Computed values

amorphous HfO2 on amorphous Al2O3, Hf atom (bonded to 6 O at 2.04 to 2.24 Å; 2.3 Å from the defect's centre; 3.7 Å into the amorphous HfO2 from the interface) at an O vacancy (charge +1; spin moment 1 μB; 4.1 Å into the amorphous HfO2 from the interface) in a stack | r2SCAN ΔSCF on HSE06 geometries (remark: atoms' shifts narrowly missed their lab check; one small model of the interface; the mean of any spin-split line; includes a wider rearrangement of the stack; includes a move of the unpaired electrons, which photoemission may not show; the frozen core made Hf's shifts 21% too large in test molecules) | core-level shift (CLS) of Hf 4f from its mean binding energy inside the pristine (defect-free) amorphous HfO₂: -0.60 eV
(0001)-oriented α-Al₂O₃ with its surface hydroxylated to 15.3 bridging OH per nm², surface Al atom (bonded to 5 O, and to F of the adsorbate; 1.3 Å below the adsorbate-free surface's top heavy atom) beside reacted PF5 (split into F4HOP (with OH from the slab, with no bond to the surface) and F (on Al)), 0.73 nm⁻² coverage | HSE06 ΔSCF on r2SCAN+rVV10 geometries (remark: its lab check passed, but had no case like this; other products may be lower) | Al 2p3/2 binding energy shift relative to the substrate peak: 0.54 eV
cubic intermetallic NiAl (Pm3̄m), random distribution of interstitial oxygen, 11.8 defects per 100 lattice sites | DFT (PBEsol) | g(EF), electronic density of states per atom at the Fermi level: 0.37 states/(eV atom)
wurtzite-type GaN with zinc substituted on 8.33% and hafnium on 8.33% of the cation sites, (0001)-oriented film at -2% biaxial strain, single Ga₄₀Zn₄Hf₄N₄₈ special quasirandom structure | DFT (PBEsol) (remark: not checked against measurements) | static dielectric constant perpendicular to c at fixed strain: 10.29 | κ33 (static, fixed strain): 12.29